{"compound": "Na2GeTeO6", "space_group": "R3", "method": "DFT-r2SCAN", "shear modulus [GPa]": 49, "Young's modulus [GPa]": 126}
{"compound": "InRh2Ce", "space_group": "I4/mmm", "method": "DFT-PBE", "shear modulus [GPa]": 27.1, "Young's modulus [GPa]": 76}
{"compound": "cotunnite (PbCl2)", "space_group": "Pnma", "expt.": "shear modulus = 10.24 GPa (orthorhombic, single crystal, 298 K, isotropic Hill average from single-crystal elastic constants, Brillouin scattering)", "method": "DFT-r2SCAN", "shear modulus [GPa]": 11, "Young's modulus [GPa]": 28}
{"compound": "Be3CuMn2", "space_group": "P6_3/mmc", "method": "DFT-r2SCAN", "shear modulus [GPa]": 114, "Young's modulus [GPa]": 258}
{"compound": "barium tetrafluoroborate", "space_group": "C2/m", "method": "r2SCAN+rVV10", "shear modulus [GPa]": 19, "Young's modulus [GPa]": 50}
{"compound": "NaNbO2", "space_group": "P63/mmc", "method": "DFT-r2SCAN", "shear modulus [GPa]": 111.9, "Young's modulus [GPa]": 273}
{"compound": "UOCl3", "space_group": "Cmcm", "method": "r2SCAN+rVV10", "shear modulus [GPa]": 20, "Young's modulus [GPa]": 50}
{"compound": "BaSiAs2", "space_group": "I-42d", "method": "r2SCAN+rVV10", "shear modulus [GPa]": 27, "Young's modulus [GPa]": 70}
{"compound": "NaBiSe2", "space_group": "R-3m", "method": "r2SCAN+rVV10", "shear modulus [GPa]": 25, "Young's modulus [GPa]": 63}
{"compound": "BePbGeO4", "space_group": "Cm", "method": "DFT-r2SCAN", "shear modulus [GPa]": 29.9, "Young's modulus [GPa]": 80}
{"compound": "TlCl2", "space_group": "P4/nbm", "method": "r2SCAN+rVV10", "shear modulus [GPa]": 6, "Young's modulus [GPa]": 16}
{"compound": "EuRh2H4", "space_group": "I41/a", "method": "DFT-r2SCAN", "shear modulus [GPa]": 23, "Young's modulus [GPa]": 65}
{"compound": "VSi2O2N2", "space_group": "P-3m1", "method": "r2SCAN+rVV10", "shear modulus [GPa]": 77, "Young's modulus [GPa]": 187}
{"compound": "Cu3ZnSb2", "space_group": "P-4m2", "method": "DFT-r2SCAN", "shear modulus [GPa]": 30, "Young's modulus [GPa]": 80}
{"compound": "NbRbB2O6", "space_group": "Pmn2_1", "method": "r2SCAN+rVV10", "shear modulus [GPa]": 29, "Young's modulus [GPa]": 73}
{"compound": "CsSn2Br5", "space_group": "I4/mcm", "method": "r2SCAN+rVV10", "shear modulus [GPa]": 9, "Young's modulus [GPa]": 23}
{"compound": "RbTaB2O6", "space_group": "R-3m", "method": "DFT-r2SCAN", "shear modulus [GPa]": 42, "Young's modulus [GPa]": 106}
{"compound": "Sb2C6PF9", "space_group": "Pm", "method": "r2SCAN+rVV10", "shear modulus [GPa]": 30, "Young's modulus [GPa]": 74}
{"compound": "YNi4B", "space_group": "P6/mmm", "method": "DFT-r2SCAN", "shear modulus [GPa]": 83.5, "Young's modulus [GPa]": 216}
{"compound": "Cs2Be2O8P2", "space_group": "C2/m", "method": "r2SCAN+rVV10", "shear modulus [GPa]": 47, "Young's modulus [GPa]": 115}
{"compound": "RhSrC2", "space_group": "Amm2", "method": "DFT-r2SCAN", "shear modulus [GPa]": 26, "Young's modulus [GPa]": 73}
{"compound": "KGaF4", "space_group": "P-6", "method": "DFT-r2SCAN", "shear modulus [GPa]": 18, "Young's modulus [GPa]": 43}
{"compound": "ZrGeTe4", "space_group": "Cmc2_1", "method": "DFT-r2SCAN", "shear modulus [GPa]": 15, "Young's modulus [GPa]": 36}
{"compound": "WHfC2", "space_group": "R-3m", "method": "DFT-PBE", "shear modulus [GPa]": 210, "Young's modulus [GPa]": 512}